DFT results

r²SCAN gives a Ti atom occupying a Hf lattice site neighboring a F atom occupying an O lattice site in baddeleyite-type HfO2 (O site type: 3 × Hf at mean 2.08 Å, spin polarization 0 μB at q = +1 and 1 μB at q = 0, metastable minimum used for q = 0) (remark: such values missed their lab check) an emission width at 0 K (electron capture at charge +1) of 0.54 eV.

r²SCAN predicts that an interstitial H atom neighboring an Al atom occupying a Si lattice site in 4H-SiC (at a cubic (k) Si lattice site, total spin moment 1 μB in the -1 charge state and 0 μB in the -2 charge state) (remark: one charge is never the lowest (negative U); the pair isn't bound at some charges; such values missed their lab check) has an emission width at 0 K (hole capture at charge -2) of 0.44 eV.